| crystal | space group | method | superconducting pairing gap [meV] | superconducting gap spread [%] | London length λL [nm] | coherence length ξ [nm] | renormalized Sommerfeld coefficient γ0(1 + λep) [mJ/(K² mol of formula units)] | sum of the spin-up and spin-down DOS at the Fermi energy [per eV per atom] |
|---|---|---|---|---|---|---|---|---|
| cubic Sr3Ir4Sn4 | I-43m, no. 217 | r2SCAN | 0.38 | 23 | 120 | 73 | 38 | 0.90 |
| La2NiPt3Si4 | P-4m2 | r2SCAN | 0.87 | 81 | 63 | 59 | 26 | 0.59 |